Calculated properties

| Formula | Symmetry | Functional | Result |
|---|---|---|---|
| Ni-diopside (CaNiSi2O6) | - | r2SCAN+U | electron density of states mass 17 m_e; effective density of conduction states at 300 K 1.7e+21 per cm³; distance to the next conduction band of its spin 0.00 eV; hole mass 6.1 m_e; hole density of states mass 7.3 m_e; effective density of valence states at 300 K 4.9e+20 per cm³ |
| Sr2NbMoO6 | P21/c | r2SCAN+U | mean Bader charge (Sr) 1.63 e; mean Bader charge (Nb) 2.82 e; mean Bader charge (Mo) 2.00 e; mean Bader charge (O) -1.35 e |
| NaPb2GaI6 | R3 | r2SCAN+rVV10 | electrons per atom (filled shells, Pb 6s) 2.0; band centre from the valence band top (filled shells, Pb 6s) -7.59 eV; electrons per atom (filled shells, Pb 6p) 1.6; electrons per atom (filled shells, Ga 4s) 2.0; band centre from the valence band top (filled shells, Ga 4s) -3.39 eV; electrons per atom (filled shells, Ga 4p) 1.1 |
| CsK2SbS4 | I-42m | r2SCAN+rVV10 shifted to the HSE06 gap | onset of direct absorption at 1 per μm 3.81 eV; theoretical onset above band gap 0.23 eV; onset of direct absorption at 10 per μm 4.01 eV; direct absorption at 589 nm 0.00 per μm; efficiency of an ideal solar cell 0.5 μm thick by direct absorption 0.3 % |
| ScPd2In7 | I4/mmm | DFT (r2SCAN) | elastic constant (C11) 127 GPa; elastic constant (C12) 41.9 GPa; elastic constant (C13) 61.5 GPa; elastic constant (C33) 123 GPa; elastic constant (C44) 33.0 GPa; elastic constant (C66) 30.7 GPa |
| Ca(BC4N4)2·3H2O | P-1 | r2SCAN+rVV10 | electron mass (at 7° from a) 8.8 m_e; electron mass (at 23° from the normal to the ac plane) 14 m_e |
| Sr2CrO3Cl | P4/nmm | r2SCAN+U | theoretical band gap 2.53 eV |
| Ce2CdN2Se2 | P42/nmc | DFT (r2SCAN) | mean electron mass 17.00 m_e |